DFT results

PBEsol+D3(BJ) predicts that Ba4SiGe3N8 in P-4, #81 (remark: doubtful: it includes the strain energy of another functional's geometry) has an energy of mixing from BaSiN2 and BaGeN2 in the I-42d structure of 9.875 meV/atom.
PBEsol+D3(BJ) gives Ba2SiGeN4 in I-4, #82 (remark: doubtful: it includes the strain energy of another functional's geometry) an energy of mixing from BaSiN2 and BaGeN2 in the I-42d structure of 10.30 meV/atom.